DFT results

harmonic transition-state theory on rev-vdW-DF2 gives HCOOH(a) → COOH(a) + H(a) on the Ru(10-15) surface with a preadsorbed oxygen density of 8.9 atoms/nm² (surface cell area 1.35 nm²) (remark: this method missed its lab check on clean surfaces' barriers; the layer rearranges into a higher form than its reference, and a lower one may exist; the search may have missed a lower arrangement of the layer; any barrier to entering the layer is left out) a log10 of the reactive uptake coefficient at 300 °C, excluding site blocking by the layer of -4.1.
harmonic transition-state theory on RPBE//rev-vdW-DF2 predicts that the reaction Rh(EtCp)(CO)2* → Rh(EtCp)(CO)* + CO* on Rh(111) precovered with 10.2 O per nm² (surface cell area 1.57 nm²) (remark: may be too fast, as any rise to the separated fragments isn't counted) has a log10 of the reactive uptake coefficient at 300 °C, excluding site blocking by the layer of -11.3.
harmonic transition-state theory on rev-vdW-DF2 predicts that the dissociation of adsorbed HCHO into adsorbed CH2 and O on PF3-precovered Ir(111) (2.9 PF3 per nm²) (surface cell area 1.03 nm²) (remark: this method missed its lab check on clean surfaces' barriers; any barrier to entering the layer is left out) has a log10 of the reactive uptake coefficient at 300 °C, excluding site blocking by the layer of -4.1.